Simulation summary

compound  case  method  remark  perpendicular height above the outermost heavy atom of the adsorbate-free substrate [Å]
monoclinic HfO2(001) after fluorination, with 7.6 F atoms/nm² in bridge sites  F atom (bonded to Mo; F-Mo 1.80 Å; one of 2 alike) of intact adsorbed MoF6, θ = 0.95 nm⁻²  r²SCAN+rVV10  one of several forms of this termination; the surface is metastable, as it has a lower form; partly dissociated, with a bond stretched by over 18%; at best metastable, as a reacted form is lower  2.4